DFT results

Ag2 Hg1 Se4 Sn1(100) surface (space group Pmn21), Ag (out of AgSe) termination above Se (out of AgSe) and HgSnSe2 / r2SCAN+rVV10 / displacement of surface silver atoms away from the middle of the slab -1.33 Å
c-boron arsenide, B-site Be adjacent to H at an interstitial site (Be_B–H_i) / r²SCAN / association energy (energy released on pairing) for Be_B^{-} + H_i^{+} -> (Be_B–H_i)^{0} 0.97 eV / association energy (energy released on pairing) for Be_B^{-} + H_i^{-} -> (Be_B–H_i)^{2-} -0.36 eV
monoclinic hafnium oxide, Hf-site Al (Al_Hf) / HSE06 (remark: the host may rearrange around Al_Hf(+1)) / transition level ε(0/+) measured from the VBM 0.48 eV / transition level ε(0/+) measured down from the CBM 5.21 eV
matlockite-type strontium fluorochloride, interstitial Cl (Cl_i) / HSE06 / transition level ε(-/+) measured from the VBM 2.53 eV / transition level ε(-/+) measured down from the CBM 4.84 eV